Computed values

crystal & symmetry & system & method & remark & result \\
\hline
W(001)/orthorhombic Hf₀.₅Zr₀.₅O₂/W(001) stack with 6.0 extra O atoms per nm² & - & Zr atom (bonded to 6 O at 2.03 to 2.24 Å; 3.5 Å from the defect's centre; 3.2 Å into the orthorhombic Hf0.5Zr0.5O2 from the electrode's outer plane that the polarization points towards) at N on O's site (in the electrode's outer plane that the polarization points towards) in a stack & LAK ΔSCF on r2SCAN geometries & atoms' shifts narrowly missed their lab check; one small model of the interface; the stack has a lower, rebuilt form; includes a wider rearrangement of the stack; atoms move off their sites; without the defect, a final state screened by an electron from the metal, up to 1 eV under the poorly screened one; a final state screened by an electron from the metal, up to 1 eV under the poorly screened one & Zr 3d core-level shift relative to the same atom in the defect-free structure -0.02 eV \\
monoclinic zirconia & - & Si_Zr-Cl_O complex, charge -1, on the O site with 3 Zr at 2.05 to 2.16 Å, atom: Zr with 6 O at 2.09 to 2.33 Å and 1 Cl at 2.76 Å, 2.8 Å from the defect & PBEsol ΔSCF on r2SCAN geometries & such values missed their lab check, which had only other elements & binding-energy shift of the Zr 3d photoemission peak from its position in the defect-free material -0.43 eV \\
non-crystalline ZrO₂ layer over a non-crystalline Al₂O₃ underlayer & - & Zr atom (bonded to 5 O at 1.92 to 2.28 Å; 1.8 Å from the defect's centre; 4.5 Å into the amorphous ZrO2 from the interface) at an O vacancy (charge 0; 5.7 Å into the amorphous ZrO2 from the interface) in a stack & r2SCAN ΔSCF on HSE06 geometries & atoms' shifts narrowly missed their lab check; one small model of the interface; includes a wider rearrangement of the stack & Zr 3d core-level shift relative to the same atom in the defect-free structure -1.00 eV \\
HZO (HfZrO₄) & No. 7 & Sr_Hf-La_Zr complex, polar orthorhombic phase, Hf and Zr in alternate (001) planes, charge -1, atom: Zr with 8 O at 1.99 to 2.56 Å, 3.8 Å from the defect & PBEsol ΔSCF on r2SCAN geometries & such values missed their lab check, which had only other elements & binding-energy shift of the Zr 3d photoemission peak from its position in the defect-free material -0.33 eV \\
non-crystalline Hf₀.₅Zr₀.₅O₂ layer over a non-crystalline SiO₂ underlayer & - & Zr atom (bonded to 5 O at 1.94 to 2.25 Å and 1 Si at 2.88 Å; 2.0 Å from the defect's centre; 1.2 Å into the amorphous Hf0.5Zr0.5O2 from the interface) at an O vacancy (charge 0; 0.3 Å into the amorphous Hf0.5Zr0.5O2 from the interface) in a stack & HSE06 ΔSCF & atoms' shifts narrowly missed their lab check; one small model of the interface & zirconium 3d binding energy minus its average over the interior of the amorphous Hf₀.₅Zr₀.₅O₂ lacking the defect -0.45 eV \\
zirconium silicate (ZrSiO₄) & No. 141 & V_O-P_Si complex, charge -3, atom: Zr with 7 O at 2.18 to 2.51 Å and 1 P at 2.40 Å, 2.4 Å from the defect & PBEsol ΔSCF on r2SCAN geometries & such values missed their lab check, which had only other elements; less sure, as charge may have moved towards the hole & binding-energy shift of the Zr 3d photoemission peak from its position in the defect-free material -2.56 eV \\